Relaxed structures from a DFT study of these cases:
- a 2-atom Nb cluster on bare MgO(100)
- a single Nb adatom on bare MgO(100)
- a 3-atom Nb cluster on bare MgO(100)
- a 4-atom Nb cluster on bare MgO(100)
- a 5-atom Nb cluster on bare MgO(100)
- a 6-atom Nb cluster on bare MgO(100)

They can include metastable forms and reference structures, such as a clean host or a free molecule. Learned potentials proposed many of the starting structures, and made any amorphous part.

A slab (Mg48Nb6O48), relaxed in r2SCAN+rVV10 with the first 32 atoms held:
102
Lattice="11.8655 0 0 0 11.8655 0 0 0 22.7" pbc="T T F"
O 1.465 1.476 2
O 4.431 1.476 2
O 7.398 1.476 2
O 10.364 1.476 2
Mg 2.948 2.96 2.04
Mg 5.915 2.96 2.04
Mg 8.881 2.96 2.04
Mg 11.847 2.96 2.04
O 1.465 4.443 2
O 4.431 4.443 2
O 7.398 4.443 2
O 10.364 4.443 2
Mg 2.948 5.926 2.04
Mg 5.915 5.926 2.04
Mg 8.881 5.926 2.04
Mg 11.847 5.926 2.04
O 1.465 7.409 2
O 4.431 7.409 2
O 7.398 7.409 2
O 10.364 7.409 2
Mg 2.948 8.892 2.04
Mg 5.915 8.892 2.04
Mg 8.881 8.892 2.04
Mg 11.847 8.892 2.04
O 1.465 10.376 2
O 4.431 10.376 2
O 7.398 10.376 2
O 10.364 10.376 2
Mg 2.948 11.859 2.04
Mg 5.915 11.859 2.04
Mg 8.881 11.859 2.04
Mg 11.847 11.859 2.04
Mg 1.454 1.513 4.106
Mg 4.441 1.487 4.118
Mg 7.393 1.475 4.137
Mg 10.337 1.5 4.117
O 2.947 2.941 4.145
O 5.899 2.951 4.128
O 8.87 2.964 4.114
O 11.836 2.958 4.125
Mg 4.428 4.443 4.124
Mg 7.393 4.449 4.112
Mg 1.463 4.451 4.123
Mg 10.357 4.458 4.111
O 2.951 5.918 4.103
O 5.92 5.918 4.103
O 8.875 5.934 4.103
O 11.844 5.934 4.103
Mg 1.467 7.401 4.123
Mg 4.439 7.394 4.11
Mg 7.403 7.403 4.112
Mg 10.368 7.409 4.124
O 2.959 8.895 4.125
O 5.926 8.888 4.114
O 8.896 8.901 4.128
O 11.848 8.911 4.145
Mg 1.476 10.339 4.106
Mg 4.458 10.352 4.117
Mg 7.402 10.377 4.138
Mg 10.355 10.365 4.119
O 2.946 11.861 4.128
O 5.899 11.862 4.147
O 8.896 11.856 4.147
O 11.849 11.856 4.128
Mg 11.824 -0.001 6.113
Mg 2.971 11.853 6.113
O 1.407 1.51 6.243
O 7.375 1.502 6.217
O 10.305 1.527 6.243
Mg 5.924 2.988 6.223
Mg 8.837 3.018 6.214
O 4.44 4.444 6.224
O 1.462 4.471 6.198
O 7.385 4.458 6.222
O 10.339 4.488 6.181
Mg 2.951 5.917 6.206
Mg 5.916 5.918 6.2
Mg 8.88 5.934 6.2
Mg 11.844 5.935 6.206
O 1.467 7.381 6.198
O 4.457 7.364 6.181
O 7.41 7.394 6.222
O 10.356 7.408 6.224
Mg 5.958 8.834 6.213
Mg 8.872 8.864 6.223
O 1.523 10.342 6.243
O 4.49 10.325 6.243
O 7.42 10.35 6.217
Mg 2.948 3.037 6.3
Mg 11.808 3.08 6.26
Mg 2.987 8.772 6.26
Mg 11.848 8.815 6.3
Mg 5.973 11.86 6.305
Mg 8.822 11.857 6.305
O 4.404 1.485 6.368
O 10.392 10.367 6.368
Nb 1.17 1.23 8.4
Nb 1.761 10.622 8.4
Nb 10.529 1.338 8.464
Nb 4.266 10.514 8.464
Nb 3.81 0.803 8.615
Nb 10.986 11.049 8.615

A slab (Mg48Nb6O48), relaxed in r2SCAN+rVV10 with the first 32 atoms held:
102
Lattice="11.8655 0 0 0 11.8655 0 0 0 22.7" pbc="T T F"
O 1.465 1.476 2
O 4.431 1.476 2
O 7.398 1.476 2
O 10.364 1.476 2
Mg 2.948 2.96 2.04
Mg 5.915 2.96 2.04
Mg 8.881 2.96 2.04
Mg 11.847 2.96 2.04
O 1.465 4.443 2
O 4.431 4.443 2
O 7.398 4.443 2
O 10.364 4.443 2
Mg 2.948 5.926 2.04
Mg 5.915 5.926 2.04
Mg 8.881 5.926 2.04
Mg 11.847 5.926 2.04
O 1.465 7.409 2
O 4.431 7.409 2
O 7.398 7.409 2
O 10.364 7.409 2
Mg 2.948 8.892 2.04
Mg 5.915 8.892 2.04
Mg 8.881 8.892 2.04
Mg 11.847 8.892 2.04
O 1.465 10.376 2
O 4.431 10.376 2
O 7.398 10.376 2
O 10.364 10.376 2
Mg 2.948 11.859 2.04
Mg 5.915 11.859 2.04
Mg 8.881 11.859 2.04
Mg 11.847 11.859 2.04
Mg 1.442 1.498 4.119
Mg 4.453 1.482 4.117
Mg 7.399 1.479 4.122
Mg 10.351 1.476 4.117
O 5.907 2.945 4.129
O 8.876 2.962 4.103
O 11.849 2.97 4.127
Mg 7.397 4.443 4.116
Mg 1.461 4.456 4.13
Mg 4.444 4.455 4.114
Mg 10.35 4.453 4.108
O 2.939 5.92 4.131
O 5.925 5.931 4.099
O 8.879 5.931 4.103
O 11.848 5.926 4.122
Mg 1.469 7.402 4.137
Mg 4.431 7.402 4.13
Mg 7.404 7.404 4.106
Mg 10.36 7.408 4.114
O 2.945 8.911 4.15
O 5.916 8.891 4.116
O 8.887 8.886 4.103
O 11.857 8.902 4.13
Mg 1.454 10.362 4.114
Mg 4.452 10.353 4.118
Mg 7.407 10.37 4.113
Mg 10.358 10.371 4.118
O 2.946 11.86 4.139
O 5.9 11.854 4.139
O 8.882 11.855 4.105
O 11.864 11.855 4.144
O 2.945 2.948 4.161
Mg 2.945 11.836 6.12
O 1.403 1.514 6.243
O 7.41 1.484 6.209
O 10.328 1.474 6.192
Mg 8.864 2.964 6.202
Mg 11.723 3 6.219
O 4.482 4.468 6.156
O 7.408 4.452 6.223
O 10.325 4.464 6.186
Mg 5.931 5.926 6.194
Mg 8.872 5.926 6.197
Mg 11.805 5.957 6.222
O 1.446 7.409 6.226
O 4.455 7.397 6.214
O 7.413 7.398 6.218
O 10.352 7.414 6.227
Mg 5.971 8.845 6.211
Mg 8.884 8.887 6.198
Mg 11.816 8.865 6.221
O 7.434 10.356 6.189
O 10.352 10.356 6.216
Mg 8.879 11.856 6.204
O 4.452 1.431 6.332
Mg 5.963 2.999 6.268
Mg 3.026 3.066 6.254
O 1.429 4.482 6.305
Mg 2.986 5.945 6.292
Mg 2.94 8.809 6.294
O 4.478 10.332 6.265
Mg 6.029 11.837 6.264
Mg 11.742 11.831 6.265
O 1.452 10.384 6.368
Nb 1.536 1.607 8.332
Nb 4.08 1.099 8.485
Nb 4.255 10.48 8.456
Nb 1.448 4.135 8.594
Nb 2.069 10.921 8.608
Nb 3.402 3.461 9.263

A slab (Mg48Nb6O48, net moment 2 μB), relaxed in r2SCAN+rVV10 with the first 32 atoms held:
102
Lattice="11.8655 0 0 0 11.8655 0 0 0 22.7" pbc="T T F"
O 1.465 1.476 2
O 4.431 1.476 2
O 7.398 1.476 2
O 10.364 1.476 2
Mg 2.948 2.96 2.04
Mg 5.915 2.96 2.04
Mg 8.881 2.96 2.04
Mg 11.847 2.96 2.04
O 1.465 4.443 2
O 4.431 4.443 2
O 7.398 4.443 2
O 10.364 4.443 2
Mg 2.948 5.926 2.04
Mg 5.915 5.926 2.04
Mg 8.881 5.926 2.04
Mg 11.847 5.926 2.04
O 1.465 7.409 2
O 4.431 7.409 2
O 7.398 7.409 2
O 10.364 7.409 2
Mg 2.948 8.892 2.04
Mg 5.915 8.892 2.04
Mg 8.881 8.892 2.04
Mg 11.847 8.892 2.04
O 1.465 10.376 2
O 4.431 10.376 2
O 7.398 10.376 2
O 10.364 10.376 2
Mg 2.948 11.859 2.04
Mg 5.915 11.859 2.04
Mg 8.881 11.859 2.04
Mg 11.847 11.859 2.04
Mg 1.463 1.478 4.125
Mg 4.42 1.487 4.121
Mg 7.418 1.497 4.124
Mg 10.376 1.478 4.118
O 2.961 2.947 4.134
O 8.886 2.965 4.106
O 11.854 2.967 4.105
Mg 1.464 4.444 4.116
Mg 4.43 4.445 4.125
Mg 7.399 4.455 4.118
Mg 10.377 4.456 4.103
O 2.941 5.919 4.105
O 5.915 5.926 4.108
O 8.888 5.933 4.105
O 11.847 5.926 4.106
Mg 1.452 7.396 4.103
Mg 4.43 7.397 4.118
Mg 7.399 7.407 4.125
Mg 10.366 7.408 4.116
O 2.943 8.887 4.106
O 8.868 8.905 4.134
O 11.841 8.885 4.105
Mg 1.453 10.374 4.118
Mg 4.411 10.355 4.124
Mg 7.409 10.365 4.121
Mg 10.366 10.374 4.125
O 11.847 11.859 4.109
O 5.911 2.939 4.152
O 5.918 8.913 4.152
O 2.969 11.862 4.153
O 5.915 11.859 4.167
O 8.86 11.855 4.153
O 1.454 1.492 6.211
O 10.397 1.499 6.195
Mg 2.909 2.999 6.232
Mg 8.954 3.032 6.161
Mg 11.856 2.965 6.205
O 1.459 4.449 6.225
O 4.416 4.454 6.211
O 7.421 4.476 6.195
O 10.383 4.462 6.211
Mg 2.942 5.917 6.205
Mg 5.915 5.926 6.214
Mg 8.886 5.935 6.205
Mg 11.847 5.926 6.201
O 1.446 7.39 6.211
O 4.408 7.376 6.195
O 7.413 7.398 6.212
O 10.37 7.403 6.225
Mg 2.875 8.819 6.161
Mg 8.92 8.853 6.232
Mg 11.838 8.887 6.204
O 1.432 10.352 6.195
O 10.375 10.36 6.212
Mg 5.915 11.859 6.161
Mg 11.847 11.859 6.214
O 7.473 1.552 6.263
Mg 5.917 3.076 6.296
Mg 5.912 8.775 6.297
O 4.356 10.3 6.263
Mg 2.831 11.856 6.296
Mg 8.998 11.861 6.296
O 4.426 1.482 6.405
O 7.404 10.37 6.405
Nb 7.371 1.45 8.421
Nb 4.458 10.403 8.421
Nb 4.88 1.028 8.556
Nb 6.949 10.825 8.557
Nb 6.696 0.777 10.768
Nb 5.131 11.077 10.769

A slab (Mg48Nb6O48), relaxed in PBEsol with the first 32 atoms held:
102
Lattice="11.8655 0 0 0 11.8655 0 0 0 22.7" pbc="T T F"
O 1.465 1.476 2
O 4.431 1.476 2
O 7.398 1.476 2
O 10.364 1.476 2
Mg 2.948 2.96 2.04
Mg 5.915 2.96 2.04
Mg 8.881 2.96 2.04
Mg 11.847 2.96 2.04
O 1.465 4.443 2
O 4.431 4.443 2
O 7.398 4.443 2
O 10.364 4.443 2
Mg 2.948 5.926 2.04
Mg 5.915 5.926 2.04
Mg 8.881 5.926 2.04
Mg 11.847 5.926 2.04
O 1.465 7.409 2
O 4.431 7.409 2
O 7.398 7.409 2
O 10.364 7.409 2
Mg 2.948 8.892 2.04
Mg 5.915 8.892 2.04
Mg 8.881 8.892 2.04
Mg 11.847 8.892 2.04
O 1.465 10.376 2
O 4.431 10.376 2
O 7.398 10.376 2
O 10.364 10.376 2
Mg 2.948 11.859 2.04
Mg 5.915 11.859 2.04
Mg 8.881 11.859 2.04
Mg 11.847 11.859 2.04
Mg 1.454 1.518 4.115
Mg 4.441 1.487 4.122
Mg 10.336 1.501 4.13
O 5.897 2.948 4.148
O 8.869 2.962 4.131
O 11.834 2.958 4.138
Mg 4.426 4.441 4.141
Mg 7.392 4.448 4.128
Mg 1.464 4.451 4.139
Mg 10.357 4.458 4.126
O 2.952 5.918 4.116
O 5.92 5.918 4.117
O 8.875 5.935 4.117
O 11.844 5.934 4.116
Mg 1.466 7.401 4.139
Mg 4.439 7.394 4.126
Mg 7.403 7.404 4.128
Mg 10.369 7.411 4.141
O 2.962 8.894 4.138
O 5.926 8.89 4.131
O 8.898 8.904 4.148
Mg 1.476 10.334 4.115
Mg 4.46 10.351 4.13
Mg 10.355 10.365 4.122
O 2.948 11.862 4.136
O 11.847 11.855 4.136
Mg 7.393 1.472 4.159
O 2.95 2.939 4.16
O 11.845 8.913 4.16
Mg 7.403 10.38 4.159
O 5.897 11.863 4.166
O 8.899 11.855 4.166
Mg 11.831 0.001 6.123
Mg 2.965 11.851 6.123
Mg 8.835 3.019 6.247
O 1.463 4.476 6.226
O 10.337 4.489 6.214
Mg 2.952 5.916 6.23
Mg 5.917 5.917 6.225
Mg 8.879 5.935 6.226
Mg 11.844 5.936 6.23
O 1.467 7.376 6.226
O 4.458 7.363 6.214
Mg 5.96 8.833 6.247
O 1.405 1.516 6.251
O 7.372 1.503 6.254
O 10.304 1.524 6.28
Mg 2.943 3.038 6.344
Mg 5.922 2.989 6.26
Mg 11.813 3.086 6.295
O 4.44 4.443 6.256
O 7.385 4.46 6.254
O 7.411 7.393 6.254
O 10.356 7.409 6.257
Mg 2.983 8.766 6.295
Mg 11.853 8.814 6.345
Mg 8.874 8.863 6.26
O 1.524 10.335 6.251
O 4.492 10.328 6.28
O 7.424 10.349 6.254
O 4.391 1.476 6.442
O 10.405 10.376 6.442
Mg 5.973 11.86 6.354
Mg 8.823 11.857 6.354
Nb 1.168 1.221 8.388
Nb 1.762 10.631 8.387
Nb 10.551 1.34 8.472
Nb 4.245 10.512 8.472
Nb 3.768 0.806 8.624
Nb 11.028 11.046 8.623

A slab (Mg48Nb6O48), relaxed in rev-vdW-DF2 with the first 32 atoms held:
102
Lattice="11.8655 0 0 0 11.8655 0 0 0 22.7" pbc="T T F"
O 1.465 1.476 2
O 4.431 1.476 2
O 7.398 1.476 2
O 10.364 1.476 2
Mg 2.948 2.96 2.04
Mg 5.915 2.96 2.04
Mg 8.881 2.96 2.04
Mg 11.847 2.96 2.04
O 1.465 4.443 2
O 4.431 4.443 2
O 7.398 4.443 2
O 10.364 4.443 2
Mg 2.948 5.926 2.04
Mg 5.915 5.926 2.04
Mg 8.881 5.926 2.04
Mg 11.847 5.926 2.04
O 1.465 7.409 2
O 4.431 7.409 2
O 7.398 7.409 2
O 10.364 7.409 2
Mg 2.948 8.892 2.04
Mg 5.915 8.892 2.04
Mg 8.881 8.892 2.04
Mg 11.847 8.892 2.04
O 1.465 10.376 2
O 4.431 10.376 2
O 7.398 10.376 2
O 10.364 10.376 2
Mg 2.948 11.859 2.04
Mg 5.915 11.859 2.04
Mg 8.881 11.859 2.04
Mg 11.847 11.859 2.04
Mg 1.455 1.514 4.134
Mg 4.441 1.487 4.135
Mg 10.337 1.499 4.145
O 8.87 2.962 4.147
Mg 7.392 4.448 4.143
Mg 10.357 4.458 4.142
O 2.951 5.919 4.133
O 5.92 5.918 4.134
O 8.876 5.934 4.134
O 11.844 5.933 4.133
Mg 4.439 7.394 4.142
Mg 7.404 7.404 4.143
O 5.926 8.89 4.146
Mg 1.475 10.338 4.135
Mg 4.459 10.353 4.145
Mg 10.355 10.365 4.136
Mg 7.393 1.473 4.174
O 2.95 2.939 4.175
O 5.898 2.948 4.163
O 11.835 2.956 4.155
Mg 4.427 4.442 4.156
Mg 1.464 4.451 4.155
Mg 1.466 7.401 4.155
Mg 10.368 7.41 4.157
O 2.961 8.896 4.155
O 8.897 8.904 4.163
O 11.846 8.913 4.175
Mg 7.403 10.379 4.174
O 2.948 11.861 4.161
O 5.897 11.862 4.18
O 8.899 11.855 4.18
O 11.848 11.856 4.161
Mg 11.827 0 6.168
O 10.339 4.485 6.243
O 4.457 7.367 6.242
Mg 2.969 11.852 6.168
O 1.41 1.515 6.295
O 7.375 1.5 6.283
O 10.306 1.524 6.312
Mg 5.922 2.988 6.294
Mg 8.836 3.017 6.277
Mg 11.813 3.078 6.322
O 4.439 4.443 6.284
O 1.463 4.471 6.255
O 7.385 4.458 6.282
Mg 2.952 5.917 6.268
Mg 5.917 5.918 6.263
Mg 8.879 5.934 6.263
Mg 11.844 5.935 6.268
O 1.467 7.38 6.255
O 7.41 7.394 6.282
O 10.356 7.409 6.284
Mg 2.983 8.774 6.322
Mg 5.959 8.835 6.277
Mg 8.874 8.864 6.294
O 1.52 10.337 6.295
O 4.49 10.328 6.313
O 7.421 10.352 6.283
Mg 2.946 3.034 6.37
Mg 11.85 8.817 6.369
Mg 5.969 11.862 6.38
Mg 8.827 11.856 6.38
O 4.396 1.476 6.463
O 10.399 10.375 6.464
Nb 1.166 1.229 8.462
Nb 10.531 1.351 8.542
Nb 4.265 10.501 8.543
Nb 1.764 10.622 8.462
Nb 3.781 0.804 8.7
Nb 11.014 11.047 8.7

A slab (Mg48Nb6O48, net moment 2 μB), relaxed in PBEsol with the first 32 atoms held:
102
Lattice="11.8655 0 0 0 11.8655 0 0 0 22.7" pbc="T T F"
O 1.465 1.476 2
O 4.431 1.476 2
O 7.398 1.476 2
O 10.364 1.476 2
Mg 2.948 2.96 2.04
Mg 5.915 2.96 2.04
Mg 8.881 2.96 2.04
Mg 11.847 2.96 2.04
O 1.465 4.443 2
O 4.431 4.443 2
O 7.398 4.443 2
O 10.364 4.443 2
Mg 2.948 5.926 2.04
Mg 5.915 5.926 2.04
Mg 8.881 5.926 2.04
Mg 11.847 5.926 2.04
O 1.465 7.409 2
O 4.431 7.409 2
O 7.398 7.409 2
O 10.364 7.409 2
Mg 2.948 8.892 2.04
Mg 5.915 8.892 2.04
Mg 8.881 8.892 2.04
Mg 11.847 8.892 2.04
O 1.465 10.376 2
O 4.431 10.376 2
O 7.398 10.376 2
O 10.364 10.376 2
Mg 2.948 11.859 2.04
Mg 5.915 11.859 2.04
Mg 8.881 11.859 2.04
Mg 11.847 11.859 2.04
Mg 1.463 1.478 4.14
Mg 4.42 1.488 4.128
Mg 7.419 1.497 4.136
Mg 10.375 1.477 4.133
O 8.886 2.964 4.121
O 11.854 2.966 4.118
Mg 1.464 4.444 4.13
Mg 4.43 4.444 4.141
Mg 7.399 4.454 4.133
Mg 10.377 4.455 4.116
O 2.941 5.919 4.118
O 5.915 5.926 4.121
O 8.888 5.933 4.118
O 11.847 5.926 4.118
Mg 1.452 7.397 4.116
Mg 4.431 7.398 4.133
Mg 7.399 7.407 4.141
Mg 10.365 7.408 4.13
O 2.943 8.888 4.121
O 11.841 8.886 4.118
Mg 1.454 10.375 4.133
Mg 4.41 10.355 4.136
Mg 7.41 10.364 4.128
Mg 10.366 10.374 4.141
O 11.847 11.859 4.122
O 2.962 2.946 4.15
O 5.911 2.937 4.169
O 5.919 8.915 4.169
O 8.868 8.906 4.15
O 2.971 11.863 4.169
O 5.915 11.859 4.183
O 8.858 11.855 4.169
O 1.452 1.493 6.242
O 10.399 1.5 6.225
Mg 8.956 3.034 6.192
Mg 11.856 2.967 6.228
O 4.415 4.456 6.242
O 7.421 4.478 6.225
O 10.385 4.463 6.24
Mg 2.941 5.917 6.228
Mg 5.915 5.926 6.238
Mg 8.888 5.935 6.229
Mg 11.847 5.926 6.224
O 1.444 7.388 6.239
O 4.408 7.374 6.225
O 7.414 7.396 6.242
Mg 2.874 8.818 6.192
Mg 11.838 8.885 6.228
O 1.43 10.352 6.225
O 10.377 10.359 6.242
Mg 5.914 11.859 6.183
Mg 11.847 11.859 6.238
O 7.473 1.551 6.291
Mg 2.907 3 6.266
Mg 5.916 3.08 6.335
O 1.458 4.45 6.255
O 10.371 7.402 6.255
Mg 5.913 8.772 6.335
Mg 8.922 8.851 6.265
O 4.357 10.3 6.291
Mg 2.828 11.858 6.335
Mg 9.001 11.86 6.335
O 4.425 1.483 6.454
O 7.404 10.369 6.455
Nb 7.369 1.448 8.421
Nb 4.46 10.405 8.421
Nb 4.882 1.026 8.561
Nb 6.947 10.827 8.562
Nb 6.698 0.778 10.749
Nb 5.129 11.076 10.749

A slab (Mg48Nb6O48, net moment 2 μB), relaxed in rev-vdW-DF2 with the first 32 atoms held:
102
Lattice="11.8655 0 0 0 11.8655 0 0 0 22.7" pbc="T T F"
O 1.465 1.476 2
O 4.431 1.476 2
O 7.398 1.476 2
O 10.364 1.476 2
Mg 2.948 2.96 2.04
Mg 5.915 2.96 2.04
Mg 8.881 2.96 2.04
Mg 11.847 2.96 2.04
O 1.465 4.443 2
O 4.431 4.443 2
O 7.398 4.443 2
O 10.364 4.443 2
Mg 2.948 5.926 2.04
Mg 5.915 5.926 2.04
Mg 8.881 5.926 2.04
Mg 11.847 5.926 2.04
O 1.465 7.409 2
O 4.431 7.409 2
O 7.398 7.409 2
O 10.364 7.409 2
Mg 2.948 8.892 2.04
Mg 5.915 8.892 2.04
Mg 8.881 8.892 2.04
Mg 11.847 8.892 2.04
O 1.465 10.376 2
O 4.431 10.376 2
O 7.398 10.376 2
O 10.364 10.376 2
Mg 2.948 11.859 2.04
Mg 5.915 11.859 2.04
Mg 8.881 11.859 2.04
Mg 11.847 11.859 2.04
Mg 4.42 1.487 4.139
Mg 10.375 1.477 4.149
O 8.884 2.963 4.138
O 11.853 2.966 4.135
Mg 1.464 4.444 4.146
Mg 7.398 4.454 4.149
Mg 10.377 4.455 4.132
O 2.942 5.92 4.135
O 5.915 5.926 4.138
O 8.887 5.932 4.135
O 11.847 5.926 4.136
Mg 1.452 7.397 4.132
Mg 4.431 7.398 4.149
Mg 10.365 7.408 4.146
O 2.945 8.889 4.138
O 11.841 8.886 4.135
Mg 1.454 10.375 4.149
Mg 7.409 10.365 4.14
O 11.847 11.859 4.138
Mg 1.463 1.478 4.157
Mg 7.417 1.496 4.153
O 2.962 2.946 4.168
O 5.91 2.936 4.185
Mg 4.43 4.445 4.157
Mg 7.399 7.407 4.157
O 5.919 8.916 4.185
O 8.867 8.906 4.168
Mg 4.412 10.356 4.153
Mg 10.366 10.374 4.157
O 2.972 11.863 4.185
O 5.915 11.859 4.204
O 8.857 11.854 4.185
Mg 8.952 3.031 6.222
Mg 2.877 8.821 6.222
Mg 5.915 11.859 6.219
O 1.454 1.492 6.271
O 7.466 1.545 6.329
O 10.395 1.498 6.254
Mg 2.909 2.999 6.3
Mg 11.855 2.967 6.267
O 1.458 4.45 6.284
O 4.416 4.454 6.271
O 7.42 4.473 6.254
O 10.383 4.462 6.269
Mg 2.941 5.918 6.267
Mg 5.915 5.926 6.275
Mg 8.888 5.934 6.267
Mg 11.847 5.926 6.262
O 1.446 7.39 6.269
O 4.409 7.379 6.254
O 7.413 7.398 6.271
O 10.371 7.402 6.284
Mg 8.92 8.853 6.3
Mg 11.839 8.885 6.267
O 4.363 10.307 6.329
O 1.435 10.354 6.254
O 10.375 10.36 6.271
Mg 11.847 11.859 6.275
Mg 5.915 3.073 6.365
Mg 5.914 8.779 6.365
Mg 2.835 11.858 6.364
Mg 8.994 11.859 6.365
O 4.427 1.48 6.491
O 7.402 10.371 6.492
Nb 7.375 1.454 8.494
Nb 4.453 10.398 8.493
Nb 4.879 1.029 8.635
Nb 6.95 10.823 8.635
Nb 6.704 0.783 10.846
Nb 5.125 11.069 10.846
